Calculated properties

With r²SCAN+rVV10, we obtain for ThFr₂Br₆ in Fm3̄m an electron effective mass of 41.00 m_0.

Calculations on Tl₅NaI₆ in C2/m with r²SCAN+rVV10 yield an electron effective mass of 0.35 m_0.

With r²SCAN+U, we obtain for Fe₄La₂Ra₂O₁₁ in Cmmm an electron effective mass of 2.10 m_0.

With DFT-r2SCAN, we obtain for SnMgLi₂S₄ in I4̄ an electron effective mass of 0.51 m_0.

Calculations on ZnAgNaCl₄ in Imma with DFT-r2SCAN yield an electron effective mass of 0.36 m_0.

With r²SCAN+rVV10, we obtain for Ag3TaTe2Se2 in Cmm2 an electron effective mass of 1.10 m_0.

Calculations on BaAg2PdF6 in C2/m with DFT-r2SCAN yield an electron effective mass of 3.00 m_0.

Calculations on SrCO3 in C2/m with DFT-r2SCAN yield an electron effective mass of 0.73 m_0.

Calculations on PuPa₂K₃Se₆ in C2/m with r²SCAN+rVV10 yield an electron effective mass of 6.80 m_0.

Calculations on GeP2 in Pbam with r²SCAN+rVV10 yield an electron effective mass of 0.33 m_0.

With r²SCAN+U, we obtain for CrAgNaCl₆ in C2 an electron effective mass of 16.00 m_0.

With r²SCAN+U+rVV10, we obtain for TiCaRbCl₆ in C2/c an electron effective mass of 30.00 m_0.